Crystal  Symmetry  Method  Remark  Result
NaCaTiCl$_6$  C2/c  r2SCAN+U+rVV10 shifted to the HSE06 gap  -  calculated excess of the optical onset over the energy gap 0.17 eV; direct absorption edge (α = 10 μm⁻¹) 4.55 eV; direct contribution to the absorption coefficient at 589 nm 0.00 per μm; theoretical maximum power conversion efficiency of a 0.5 μm thick solar cell from direct absorption 1.9 %
Na$_2$MnZr$_2$S$_6$  C2/m  r2SCAN shifted to the HSE06 gap  -  calculated excess of the optical onset over the energy gap 0.17 eV; direct absorption edge (α = 10 μm⁻¹) 2.55 eV; direct contribution to the absorption coefficient at 589 nm 0.11 per μm; theoretical maximum power conversion efficiency of a 0.5 μm thick solar cell from direct absorption 17.4 %
Ca2N2Se  P-1  r2SCAN shifted to the HSE06 gap  -  calculated excess of the optical onset over the energy gap 0.13 eV; direct absorption edge (α = 10 μm⁻¹) 2.08 eV; theoretical maximum power conversion efficiency of a 0.5 μm thick solar cell from direct absorption 24.0 %
BiS2  C2/m  r2SCAN shifted to the HSE06 gap + SOC  -  calculated excess of the optical onset over the energy gap 0.16 eV; direct absorption edge (α = 10 μm⁻¹) 1.89 eV; direct contribution to the absorption coefficient at 589 nm 19 per μm; theoretical maximum power conversion efficiency of a 0.5 μm thick solar cell from direct absorption 25.8 %
Sr$_2$YPaP$_4$  P2/m  r2SCAN+rVV10 shifted to the HSE06 gap  -  calculated excess of the optical onset over the energy gap 0.19 eV; direct absorption edge (α = 10 μm⁻¹) 1.59 eV; direct contribution to the absorption coefficient at 589 nm 34 per μm; theoretical maximum power conversion efficiency of a 0.5 μm thick solar cell from direct absorption 22.0 %
Rb$_2$Ho$_2$PaSe$_6$  C2/m  r2SCAN+rVV10 shifted to the HSE06 gap  4f levels left out  calculated excess of the optical onset over the energy gap 0.03 eV; direct absorption edge (α = 10 μm⁻¹) 4.34 eV; direct contribution to the absorption coefficient at 589 nm 0.00 per μm; theoretical maximum power conversion efficiency of a 0.5 μm thick solar cell from direct absorption 13.8 %
ordered Na$_{0.5}$Li$_{0.5}$Te$_{0.5}$Se$_{1.5}$  P2$_1$/m  r2SCAN+rVV10 shifted to the HSE06 gap  -  calculated excess of the optical onset over the energy gap 0.27 eV; direct absorption edge (α = 10 μm⁻¹) 1.88 eV; direct contribution to the absorption coefficient at 589 nm 20 per μm; theoretical maximum power conversion efficiency of a 0.5 μm thick solar cell from direct absorption 24.9 %
K$_3$Pr$_3$ZrS$_8$  R$\bar{3}$m  r2SCAN+rVV10 shifted to the HSE06 gap  4f levels left out  calculated excess of the optical onset over the energy gap 0.45 eV; direct absorption edge (α = 10 μm⁻¹) 3.44 eV; direct contribution to the absorption coefficient at 589 nm 0.00 per μm; theoretical maximum power conversion efficiency of a 0.5 μm thick solar cell from direct absorption 3.6 %